{"formula": "ordered AlP0.25As0.25Sb0.5", "sg": "R3m", "case": "Ge_P, sublattice concentration 1/4", "xc": "DFT (PBE)", "calculated widest gap near the Fermi level [eV]": 0.655, "calculated gap between filled and empty levels [eV]": 0.000}
{"formula": "gallium zinc indium oxide GaZnInO4", "sg": "R3m", "case": "P_O (next to 1 Ga and 3 In), sublattice concentration 1/16", "experiment": "undoped GaZnInO4 (phase not stated): band gap 3.4 eV", "xc": "hybrid DFT (HSE06)", "calculated widest gap near the Fermi level [eV]": 0.756, "calculated gap between filled and empty levels [eV]": 0.000, "net spin moment of the cell [μB]": 1, "largest spin moment on one atom [μB]": 0.298}
{"formula": "GeSi9", "sg": "R3m", "case": "As substituting for Si (site 9 of 9), 1 in 36", "xc": "DFT (r2SCAN)", "calculated widest gap near the Fermi level [eV]": 0.353, "calculated gap between filled and empty levels [eV]": 0.000}
{"formula": "ordered Na0.75Li0.25I", "sg": "P-43m", "case": "neutral Cu_i, 32 atoms/cell", "xc": "DFT (r2SCAN)", "calculated widest gap near the Fermi level [eV]": 1.743, "calculated gap between filled and empty levels [eV]": 0.532}
{"formula": "Ge2SiN4", "sg": "Pm", "xc": "DFT (PBE)", "calculated widest gap near the Fermi level [eV]": 2.976, "calculated gap between filled and empty levels [eV]": 2.976}
{"formula": "ordered Sn0.25Ge0.25Si0.5O2", "sg": "C2", "xc": "HSE06@PBE", "calculated widest gap near the Fermi level [eV]": 5.343, "calculated gap between filled and empty levels [eV]": 5.343}
{"formula": "rock-salt lead selenide", "sg": "Fm-3m", "case": "neutral Li_i, 32 atoms/cell", "experiment": "undoped PbSe (Fm-3m): band gap 0.27 eV (approximate)", "xc": "DFT (r2SCAN)", "calculated widest gap near the Fermi level [eV]": 0.602, "calculated gap between filled and empty levels [eV]": 0.000}
{"formula": "WO3", "sg": "Cmcm", "experiment": "WO3 (P21/c): band gap 2.6 eV (n-type)", "xc": "hybrid DFT (HSE06)", "calculated widest gap near the Fermi level [eV]": 2.795, "calculated gap between filled and empty levels [eV]": 2.795}